Q: What does M06-HF give for KAl2TaO6 (space group R-3)?
A: The computed Eg (direct) is 13.03 eV.